First-principles data

We ran PBEsol + defect scattering theory on Cl_Si in CoSi2 in Fm-3m (remark: not checked against measurements) and found that its residual resistivity increase per at.% of defects, dilute limit is 10.2 μΩ cm per at.%.
When Co_Ni in Al3Ni2 in P-3m1 is calculated with RPBE + defect scattering theory (remark: not checked against measurements), the isotropic average of the dilute-limit defect resistivity per at.% is 1.89 μΩ cm per at.%.